Bi2Sb2C3H6Te5Cl2 (P1)
functional: DFT-HSE06
calculated minimum direct band gap: 0.93 eV

Y2WO6 (P2/c)
functional: r2SCANh
calculated minimum direct band gap: 4.69 eV
calculated band gap with SOC: 4.60 eV
D_calc: 6.83 g cm⁻³
formation energy with respect to competing phases: -62 meV per atom
lab value: Y2WO6 (P21/m): density 6630 kg/m³

NaOCN (No. 160)
functional: DFT-HSE06
calculated minimum direct band gap: 6.10 eV

InSiPSe (No. 160)
functional: r2SCAN+rVV10
calculated minimum direct band gap: 1.18 eV